Task: estimate the HSE06@PBE result for trigonal Ga3InAl2As6 (P31m, no. 157) ((0001) plane strained biaxially by +1.6%).
Answer: calculated smallest direct gap 0.952 eV

Task: estimate the PET-OMAD-S (machine-learned potential) result for 2H-SiC (P63mc).
Answer: energy difference ΔE with respect to the R3m phase 4.34 meV/atom

Task: estimate the DFT (PBEsol) result for Ni5Ge3 (C2/c).
Answer: lattice parameter along the a axis 10.69 angstrom, lattice constant b 6.656 angstrom, unit cell dimension c 6.286 angstrom, theoretical density 8.850 g/cm3, mean NN distance 2.359 angstrom and β (conventional cell) 120.9 degrees

Q: What does DFT (PBEsol) give for orthorhombic Mo3RuSi8 (Cmmm, no. 65)?
A: The electronic DOS in a window of about ±0.4 eV centered on the Fermi energy is 0.342 states/eV per atom.

Task: estimate the PBE+D3(BJ) result for SnCdO2 (P21/m).
Answer: me* 0.42 m_0

Q: What does revPBE give for a freestanding sheet of MoS2 (moly disulfide) (uniaxially strained by +0.75% along a shortest lattice vector)?
A: The CBM depth below vacuum is 4.30 eV.

Task: estimate the DFT (PBEsol) result for rhombohedral Ge3Si3N8 (R3, no. 146) (under biaxial strain of -3.6% in the (0001) plane, other dimensions fixed).
Answer: mean NN distance 1.736 angstrom, min. N–1NN distance 1.708 angstrom and distance from nitrogen to the furthest atom in its first coordination sphere 1.830 angstrom

Q: What does SCAN give for millerite (nickel sulphide) (R3m, no. 160) ((0001) plane strained biaxially by +2%)?
A: The electronic DOS in a window of about ±0.2 eV centered on the Fermi energy is 0.452 states/eV per atom.

Task: estimate the HSE06@PBE result for orthorhombic Hf2SrBaO6 (Pmm2, no. 25).
Answer: calculated smallest direct gap 5.680 eV

Task: estimate the revPBE result for B2 ZrCu ((111) plane strained biaxially by -1.5%).
Answer: magnetic moment 0.19 μB per atom

Task: estimate the PET-OMAD-S (machine-learned potential) result for Bi2TiAlO6 (P4/mmm) (at 6 GPa).
Answer: mean atomic volume 11.0 A^3/atom

Q: What does HSE06@PBE give for monoclinic SnHfSi2O8 (P2, no. 3)?
A: The calculated smallest direct gap is 5.459 eV.